Simulation summary

Within PBEsol, Ca2NiC2 (P-3m1) (remark: without LO-TO splitting) is found to have a highest phonon wavenumber at q = 0 (without LO–TO splitting) of 1449 cm-1.